Computed values

With HISS, we obtain for Ti2Sn3S4Se6 (Cm, #8) a calculated bandgap of 1.2 eV.
With DFT (r2SCAN), we obtain for In substituting for Tl in Li5Tl2 (R-3m) (1 in 8) a DOS near E_F (about ±0.4 eV) of 0.334 states/eV per atom.
With hybrid DFT (HSE06), we obtain for the (001) CsAuSe3 surface (C2/c, #15) (d_slab = 7.1 Å) a calculated bandgap of 2.4 eV.
Calculations on a neutral Li interstitial in AcScTeO6 (P312) (27-atom cell) with DFT (r2SCAN) yield a maximum host-atom displacement of 0.138 Å.